Calculated properties

With PBEsol, we obtain for CdZn3Hg2S5Se [Cm] an E_f of -0.55 eV atom⁻¹.
With r2SCAN, we obtain for BaSr2La3N3O3 [Cm] an E_f of -2.18 eV atom⁻¹.
With r2SCAN, we obtain for La2Pd2GeAs [P-6m2] an E_f of -1.21 eV atom⁻¹.
Calculations on CdYAsSe [R3m] with RPA@r2SCAN yield an E_f of -0.94 eV atom⁻¹.
Calculations on ScTiP2 [I4_1/amd] with LDA (remark: doubtful: it includes the strain energy of another functional's geometry) yield an E_f of -1.37 eV atom⁻¹.
Calculations on RbLi2Sb [Amm2] with r2SCAN yield an E_f of -0.67 eV atom⁻¹.
Calculations on Rb3KS2 [P-4m2] with r2SCAN yield an E_f of -1.22 eV atom⁻¹.
Calculations on YNi2SiP [I4mm] with MACE-MPA-0 (machine-learned potential) yield an E_f of -0.95 eV atom⁻¹.
With rSCAN, we obtain for Sc2SbS [P-6m2] an E_f of -1.51 eV atom⁻¹.
With r2SCAN+rVV10, we obtain for Bi2Se3 (bismuth triselenide) [P-3m1] an E_f of -0.43 eV atom⁻¹. As measured, Bi2Se3 (R-3m) has a formation enthalpy of -33.9 kcal/mol (298 K, vapour pressure).
With optB88-vdW, we obtain for LuScV2O8 [I-4] (remark: doubtful: it includes the strain energy of another functional's geometry) an E_f of -3.19 eV atom⁻¹.
With TM, we obtain for Mn9CoPt2 [P-3m1] (remark: not the ground state; doubtful: it includes the strain energy of another functional's geometry) an E_f of 0.01 eV atom⁻¹.
With MACE-MPA-0 (machine-learned potential), we obtain for AlNb2Mo3 [Cmmm] an E_f of -0.07 eV atom⁻¹.
Calculations on Y2Ir3Zn [R-3m] with r2SCAN yield an E_f of -0.79 eV atom⁻¹.
Calculations on Hf2SiC [P6_3/mmc] with MACE-MPA-0 (machine-learned potential) yield an E_f of -0.82 eV atom⁻¹.
With HSE06, we obtain for ZrPdNiAl [F-43m] an E_f of -0.76 eV atom⁻¹.